* LuAgTe2 (P-421m): r²SCAN+rVV10 volume per atom 28.1 Å^3/atom
* As2SeS2 (Cm): r2SCAN meta-GGA volume per atom 29.6 Å^3/atom
* GaTeBr (Pnma): r²SCAN+D4 volume per atom 32.3 Å^3/atom
* HgW2Se4 (P-3m1): r²SCAN+rVV10 volume per atom 21.8 Å^3/atom
* TlTaO3 (R3m): r²SCAN+rVV10 volume per atom 14.9 Å^3/atom
* Cr2O3F (Pmc21): r²SCAN+U volume per atom 10.7 Å^3/atom
* PbTiSiO5 (C2/c): r2SCAN meta-GGA volume per atom 12.4 Å^3/atom
* SrGdAu2Ge2 (P-3m1): r2SCAN meta-GGA volume per atom 23.6 Å^3/atom